r2SCAN gives the point defect In<sub>Zr</sub> in polar orthorhombic zirconia an In–O nearest-neighbour bond length for charge +1 of 2.03 Å, a Δr(In) from the lattice site, q = +1 of 0.29 Å, an In–O nearest-neighbour bond length for charge 0 of 2.13 Å, a Δr(In) from the lattice site, q = 0 of 0.10 Å, an In–O nearest-neighbour bond length for charge -1 of 2.08 Å and a Δr(In) from the lattice site, q = -1 of 0.05 Å.
ωB97X-D3(BJ) gives gaseous BH3(NHMe2) (name: (dimethylamine)trihydridoboron) a charge on the B atom from Hirshfeld population analysis (HPA) of -0.09 e, a partial charge (Hirshfeld) per terminal H on the central B of -0.11 e and a Hirshfeld charge on the dimethylamine ligand of 0.41 e.
transition-state theory on r²SCAN+rVV10 gives the reaction NH3(g) + H* → NH2* + H2(g) (exchange with a surface group; the two bonds swap partners) at a surface Si atom on H-covered 4H-SiC(0001) (0.98 nm² cell) (remark: not checked against measurements) a log₁₀ of the rate of crossing the barrier from the gas, per free site, in s⁻¹, at p = 1 Torr and T = 1100 °C of -2.6, a log₁₀ of the rate of crossing the barrier from the gas, per free site, in s⁻¹, at p = 1 Torr and T = 1350 °C of -1.8 and a log₁₀ of the rate of crossing the barrier from the gas, per free site, in s⁻¹, at p = 1 Torr and T = 1600 °C of -1.1.
ωB97M-V without VV10//ωB97X-D3(BJ) predicts that gaseous Nb(NtBu)Cl (name: (tert-butylimido)chloroniobium) (remark: not checked against measurements) has a mean static electronic polarizability volume α′ of 20.2 Å³.
PBEsol ΔSCF on r²SCAN+rVV10 geometries gives an N atom (in FN; bonded to F, and to 3 Cu of the surface) of reacted NF3 (split into FN (on Cu) and 2 × F (on Cu)) on uncovered (111) face of copper (coverage 1.14 per nm²) (remark: its lab check passed, but had no case like this; other products may be lower) a N 1s core-level binding energy relative to E<sub>F</sub> (calibrated against one experimental peak) of 398.25 eV.
HSE06 gives the point defect Be<sub>Si</sub> in alpha-quartz silica (net spin 1 μB at charge -1 and 0 μB at charge -2) (remark: such barriers missed their lab check, and real ones can be far lower) a classical activation energy for electron capture at charge -1, from the CC diagram of 0.89 eV and a ΔE<sub>b</sub> for e⁻ capture (Marcus), initial charge state -1 of 1.88 eV.
rev-vdW-DF2 gives CH<sub>3</sub>C(C)C(C)CH<sub>3</sub>(ads) → CH<sub>3</sub>C(C)CCH<sub>3</sub>(ads) + C(ads) on Ru(0001) a C–C separation in the transition state of the bond undergoing scission of 2.05 Å, an absolute value of the transition-state imaginary frequency, frozen slab of 329 1/cm, a transition-state net Bader charge of the adsorbate of -1.07 e and a ZPE correction to E<sub>a</sub>,fwd of -0.07 eV.
ωB97M-V//ωB97X-D3(BJ) predicts that gaseous Ru(C2H4)(CO)3 (name: tricarbonyl(ethylene)ruthenium) has a weight of Ru-centered 4d orbitals in the vertical-ionization hole orbital of 52 %, a weight of C-centered 2p orbitals in the vertical-ionization hole orbital of 26 %, a weight of O-centered 2p orbitals in the vertical-ionization hole orbital of 11 %, a weight of C-centered 2s orbitals in the vertical-ionization hole orbital of 7 % and a root-mean-square radius of the orbital emptied on vertical ionisation of 1.8 Å.